DFT results

[HSE06+BSE] AsCs2F6Rb (Fm-3m, No. 225), +1.6% [110] uniaxial strain, lateral dimensions fixed: E_b^exc of the direct-exciton ground state = 1.468 eV, lowest bright exciton energy = 4.319 eV, refractive index at 589 nm including excitonic effects = 1.661
[HSE06+BSE] Lu2MoO6 (I-42m, No. 121) (remark: doubtful): E_b^exc of the direct-exciton ground state = 1.572 eV, lowest bright exciton energy = 4.292 eV, refractive index at 589 nm including excitonic effects = 2.054
[HSE06+BSE] F4FeLi (Cmmm, No. 65): E_b^exc of the direct-exciton ground state = 1.870 eV, lowest bright exciton energy = 2.714 eV, refractive index at 589 nm including excitonic effects = 1.679
[HSE06+BSE] GeMgO8P2 (C2/m, No. 12): E_b^exc of the direct-exciton ground state = 0.927 eV, refractive index at 589 nm including excitonic effects = 1.744